DFT results

MnRu$_4$Al$_3$ in P4/mmm | r2SCAN | plasma frequency 4.20 eV | root-mean-square Fermi velocity 4.01 ×10⁵ m/s | ρλ 12.6 ×10⁻¹⁶ Ω m² | lowest Drude plasma frequency 4.10 eV | maximum plasma frequency 4.24 eV | ρλ along the most favorable axis 12.0 ×10⁻¹⁶ Ω m²
Ba$_3$Sn$_2$P$_4$ in P2$_1$/c | r2SCAN+rVV10 | Ba 5p orbital occupancy per atom 6.0 | centroid of the occupied Ba 5p PDOS (E$_{VBM}$ = 0) -12.93 eV | Sn 5s orbital occupancy per atom 1.3 | centroid of the occupied Sn 5s PDOS (E$_{VBM}$ = 0) -7.81 eV | Sn 5p orbital occupancy per atom 2.4 | P 3p orbital occupancy per atom 4.4